Calculations on Pb2RuZrO6 in I4/m with PBEsol yield an electronic DOS in a window of about ±0.2 eV centered on the Fermi energy of 0.296 states/eV per atom, a near-EF spin polarization of -83.04 % and a maximum atom-resolved spin moment of 1.354 μB.

With optB88-vdW, we obtain for WMoSe4 in C2/m (-1.5% strain applied along the [010] axis) a hole effective mass mh* harmonically averaged over directions of 0.899 m0.

With GW (G0W0@PBEsol), we obtain for InAlO3 in R-3c a calculated lowest direct bandgap of 3.676 eV.

With MACE-MPA-0 (machine-learned potential), we obtain for CaC6 in Pm-3m a Voigt–Reuss–Hill shear modulus of 23.39 GPa, a VRH-averaged elastic modulus E of 68.20 GPa, an elastic constant C11 of 383.9 GPa, an elastic constant C12 of 214.1 GPa, an elastic constant C44 of 5.85 GPa and a Poisson's ratio (Voigt–Reuss–Hill average) of 0.458.